Computed values

formula, space group, system, theory, remark, E_form [eV]
ordered Cd₀.₂₅Zn₀.₇₅S₀.₇₅Te₀.₂₅, "R3m, No. 160", "neutral Cd antisite on the Zn site (CdZn), 32-atom cell, chemical potentials of the pure elements", r2SCAN, -, 0.25
Ti12InSn3, Pmmm, "neutral Ti vacancy (site 3 of 5), 32-atom cell, from the pure elements", PBEsol, -, 1.92
Al₅NiRu₅Nb, "I4̄m2, No. 119", "neutral missing Al atom (VAl) (site 2 of 3), 24-atom cell, chemical potentials of the pure elements", PET-MAD-S 1.6 (machine-learned potential), -, 4.08
RbSbTe2, R3m, "neutral F interstitial, 28-atom cell, from the pure elements", SevenNet-l3i5 (machine-learned potential), -, -3.18
GaNa₃F₆, "R3̄, No. 148", "neutral missing Na atom (VNa) (site 1 of 2), 30-atom cell, chemical potentials of the pure elements", PBEsol, -, 6.34
Pd₂Te₃, "R3̄, No. 148", "neutral missing Pd atom (VPd) (8-fold site), supercell of 40 atoms, under palladium-rich conditions", r2SCAN+SOC, doubtful: it includes the strain energy of another functional's geometry, 0.44
InBi4Se7, P-3m1, "neutral Se vacancy (site 3 of 4), 36-atom cell, from the pure elements", vdW-DF3-opt2, doubtful: it includes the strain energy of another functional's geometry, 1.64
TiYNO₂, "I2₁2₁2₁, No. 24", "neutral interstitial O (Oᵢ), 40-atom cell, chemical potentials of the pure elements", PBEsol, -, 0.89
YLa₂Mg, "C2/m, No. 12", "neutral missing Y atom (VY), 32-atom cell, chemical potentials of the pure elements", optPBE-vdW, doubtful: it includes the strain energy of another functional's geometry, 1.58
InB₄Sb₅, "Cm, No. 8", "neutral missing B atom (VB) (site 1 of 2), 30-atom cell, chemical potentials of the pure elements", LDA, doubtful, -0.61
ZnSrO₂, "P3₁21, No. 152", "neutral missing Sr atom (VSr), 36-atom cell, chemical potentials of the pure elements", HSE06, doubtful: it includes the strain energy of another functional's geometry, 8.96
Al₂InN₂As, "Cm, No. 8", "neutral N antisite on the As site (NAs) (next to 3 Al and 1 In), 36-atom cell, chemical potentials of the pure elements", vdW-DF2, doubtful: it includes the strain energy of another functional's geometry, -3.41